DFT results

crystal	case	theory	remark	core-level C 1s binding-energy shift (relative to C bonded to H, N and C in gaseous pyrrole) [eV]	initial-state part of the C 1s shift (relative to C bonded to H, N and C in gaseous pyrrole) [eV]	final-state (screening) part of the C 1s shift (relative to C bonded to H, N and C in gaseous pyrrole) [eV]
a-SiO2 with OH coverage of 4.1 nm⁻²	C atom (in a molecule with no bond to the surface; bonded to H, N and C; one of 2 alike) of intact adsorbed pyrrole, coverage 0.69 per nm²	r2SCAN ΔSCF on r2SCAN+rVV10 geometries	not checked against measurements; one small patch, and a learned potential made the glass; the surface is metastable, as it has a lower form	0.09	0.86	-0.77